Computed values

r²SCAN gives PtCu₂Au (Fm3̄m, No. 225) an ε″ (interband, 3 eV) of 8.9 and an ε″ (interband, 5 eV) of 5.4.